DFT results

r²SCAN+SOC run on Ta3Nb3Ga2N2 [Cm, no. 8] (remark: doubtful: it includes the strain energy of another functional's geometry) finished: energy of mixing from Ta3GaN and Nb3GaN in the Cmcm structure = -4.595 meV/atom